Calculated properties

| compound | symmetry | system | method | result |
|---|---|---|---|---|
| Co3 N1 Nb4 V1 | No. 166 | - | GGA-PBEsol | density 8.71 g/cm³; energy above competing phases 32 meV/atom; states at Fermi level 1.01 per eV per atom |
| Al2 Mo1 Ti1 | No. 11 | - | r²SCAN | density 5.32 g/cm³; cohesive energy 4.76 eV/atom; states at Fermi level 0.393 per eV per atom |
| O3 Ta2 | No. 148 | - | r2SCAN+rVV10 | density 10.10 g/cm³; energy above competing phases 43 meV/atom; cohesive energy 7.67 eV/atom |
| Nb1 Pd9 Y2 | No. 123 | - | r²SCAN | density 10.31 g/cm³; energy above competing phases -10 meV/atom; cohesive energy 5.04 eV/atom; states at Fermi level 0.14 per eV per atom |
| Ga3 O6 Y1 | No. 14 | - | r²SCAN | density 6.18 g/cm³; energy above competing phases 47 meV/atom; cohesive energy 5.50 eV/atom |
| HfInBiSe | Cm | no spin | r2SCAN+rVV10 | density 9.65 g/cm³; cohesive energy 4.32 eV/atom; states at Fermi level 0.18 per eV per atom |
| Be1 Cd2 O3 | No. 193 | - | r²SCAN | density 6.73 g/cm³; energy above competing phases 150 meV/atom; cohesive energy 4.09 eV/atom |
| Al2 Hg1 Nb2 Si2 Zn2 | No. 63 | - | r²SCAN | density 7.15 g/cm³; energy above competing phases 60 meV/atom; cohesive energy 3.94 eV/atom; states at Fermi level 0.23 per eV per atom |
| BaZnO2 (barium zincate) | No. 152 | - | r²SCAN | density 5.80 g/cm³; energy above competing phases -11 meV/atom; cohesive energy 4.56 eV/atom |
| Co1 O6 Ru1 Sr3 | No. 15 | - | r2SCAN+U | density 5.78 g/cm³; energy above competing phases -5 meV/atom |
| Mo1 O6 Sb1 Sc1 | No. 33 | - | r2SCAN+rVV10 | density 5.21 g/cm³; energy above competing phases 70 meV/atom; cohesive energy 5.74 eV/atom |
| Er1 Fe3 N4 | No. 36 | - | r²SCAN | density 6.72 g/cm³; energy above competing phases 93 meV/atom |